Calculated properties

When TS2 for cleavage of the Ga–P bond of the GaP model cluster Ga(OH)2(H2O)-PH2 by H3PO4 in water (1 further explicit water, etchant at 1 mol/L, a path on which the metal first binds the new group; at this point: 2 H transfers) is calculated with B3LYP-D4/C-PCM, the Ga–P(leaving group) distance is 2.365 Å and the imaginary frequency magnitude is 1131 cm⁻¹.